DFT results

## AuHO$_2$, sheet, uniaxial strain of -1.5% parallel to the shortest primitive vector
PET-OMat-S+D3(BJ) (machine-learned potential) results
strain energy: 2.319 meV per atom
uniaxial stress (tension positive): -1.372 N/m

## ordered Ge$_{0.3125}$Si$_{0.6875}$ (space group Pm, No. 6), under biaxial strain of +1% in the (010) plane
GFN1-xTB (tight binding) results
strain energy: 2.254 meV per atom
average in-plane stress (σ$_{xx}$ + σ$_{yy}$)/2 (tensile > 0): 1.567 GPa

## ordered AlP$_{0.75}$As$_{0.25}$ (space group Cm, No. 8), under biaxial strain of +1.2% in the (001) plane
PBE results
strain energy: 2.645 meV per atom
average in-plane stress (σ$_{xx}$ + σ$_{yy}$)/2 (tensile > 0): 1.666 GPa

## trigonal tellurium, uniaxial strain ε = +2% along [11$\bar{2}$0]
LDA results
strain energy: 1.010 meV per atom
uniaxial stress σ (positive in tension): 0.633 GPa

## PdNi3Si4 (space group Pm), +2.4% uniaxial strain along [001]
SevenNet-l3i5 (machine-learned potential) results
strain energy: 1.935 meV per atom
uniaxial stress σ (positive in tension): 2.050 GPa

## TaWN$_2$ (space group P3m1, No. 156), under biaxial strain of -0.8% in the (0001) plane
PET-OMAD-S (machine-learned potential) results
strain energy: 1.745 meV per atom
average in-plane stress (σ$_{xx}$ + σ$_{yy}$)/2 (tensile > 0): -2.854 GPa

## ordered Hf$_{0.5}$Zr$_{0.5}$O$_2$ (space group P$\bar{4}$m2, No. 115), under biaxial strain of -1.5% in the (100) plane
LAK results
strain energy: 5.192 meV per atom
average in-plane stress (σ$_{xx}$ + σ$_{yy}$)/2 (tensile > 0): -4.490 GPa

## ordered GaAs$_{0.6}$Sb$_{0.4}$ (space group Cm, No. 8), under biaxial strain of -0.75% in the (001) plane
PBE results
strain energy: 1.087 meV per atom
average in-plane stress (σ$_{xx}$ + σ$_{yy}$)/2 (tensile > 0): -0.824 GPa

## Co$_4$Pd (space group Cmcm, No. 63), uniaxial strain ε = +1.5% along [100]
MEAM (force field) results
strain energy: 2.498 meV per atom
uniaxial stress σ (positive in tension): 4.396 GPa

## Sn$_2$GeTe$_3$ (space group P$\bar{3}$m1, No. 164), uniaxial strain ε = +1.2% along [1$\bar{1}$00]
PBE results
strain energy: 0.824 meV per atom
uniaxial stress σ (positive in tension): 0.701 GPa

## InScNP (space group P3m1), +1.5% biaxial strain in the (0001) plane
PET-OMAD-S (machine-learned potential) results
strain energy: 4.375 meV per atom
average in-plane stress (σ$_{xx}$ + σ$_{yy}$)/2 (tensile > 0): 2.407 GPa

## ordered PdTe$_{0.5}$Se$_{1.5}$ (space group Pc, No. 7), under biaxial strain of -4.5% in the (001) plane
rev-vdW-DF2 results
remark: doubtful
strain energy: 14.17 meV per atom
average in-plane stress (σ$_{xx}$ + σ$_{yy}$)/2 (tensile > 0): -1.822 GPa

## InGaN2 (space group P-4m2), -0.5% biaxial strain in the (001) plane
LDA results
strain energy: 0.408 meV per atom
average in-plane stress (σ$_{xx}$ + σ$_{yy}$)/2 (tensile > 0): -1.003 GPa

## HfTi$_2$N$_3$ (space group I4/mmm, No. 139), under biaxial strain of +2.25% in the (001) plane
PET-MAD-S 1.6 (machine-learned potential) results
strain energy: 18.25 meV per atom
average in-plane stress (σ$_{xx}$ + σ$_{yy}$)/2 (tensile > 0): 11.84 GPa

## In$_7$Te$_{10}$ (space group R32, No. 155), under biaxial strain of +2.4% in the (11$\bar{2}$0) plane, other dimensions fixed
PBEsol results
strain energy: 5.047 meV per atom
average in-plane stress (σ$_{xx}$ + σ$_{yy}$)/2 (tensile > 0): 0.865 GPa

## CsCl-type LuAu, under biaxial strain of +3% in the (001) plane, other dimensions fixed
SevenNet-0 (machine-learned potential) results
strain energy: 22.42 meV per atom
average in-plane stress (σ$_{xx}$ + σ$_{yy}$)/2 (tensile > 0): 5.072 GPa

## ScNbVMo (space group Pm, No. 6), uniaxial [100] strain of +2.25%, laterally clamped
PET-OMAD-S (machine-learned potential) results
strain energy: 4.312 meV per atom
uniaxial stress σ (positive in tension): 3.671 GPa

## In$_2$Ga$_2$SeTe$_3$ (space group Fmm2, No. 42), under biaxial strain of +1.2% in the (001) plane
PBE results
strain energy: 1.226 meV per atom
average in-plane stress (σ$_{xx}$ + σ$_{yy}$)/2 (tensile > 0): 0.576 GPa

## YIn2Al2N5 (space group Cm), +2% uniaxial strain along [010], other dimensions held
CHGNet 0.3.0+D3(BJ) (machine-learned potential) results
strain energy: 3.180 meV per atom
uniaxial stress σ (positive in tension): 3.874 GPa

## YSc$_2$N$_3$ (space group P$\bar{3}$m1, No. 164), uniaxial strain ε = -0.8% along [1$\bar{1}$00]
PBE results
strain energy: 0.866 meV per atom
uniaxial stress σ (positive in tension): -2.598 GPa

## Fe$_5$Co$_3$ (space group C2/m, No. 12), under biaxial strain of -2.4% in the (001) plane
PBEsol results
remark: doubtful
strain energy: 17.44 meV per atom

## 3C-SiC (space group F-43m), +1.5% biaxial strain in the (001) plane
PBEsol results
strain energy: 6.002 meV per atom
average in-plane stress (σ$_{xx}$ + σ$_{yy}$)/2 (tensile > 0): 6.125 GPa

## NbW$_3$Se$_8$ (space group Imm2, No. 44), under biaxial strain of +2% in the (010) plane
PBE+D3(BJ) results
strain energy: 10.61 meV per atom
average in-plane stress (σ$_{xx}$ + σ$_{yy}$)/2 (tensile > 0): 4.145 GPa

## PrRu3B2 (praseodymium ruthenium boride) (space group P6/mmm, hexagonal), biaxially strained by -1% in the (0001) plane
SevenNet-0 (machine-learned potential) results
strain energy: 2.816 meV per atom
average in-plane stress (σ$_{xx}$ + σ$_{yy}$)/2 (tensile > 0): -3.313 GPa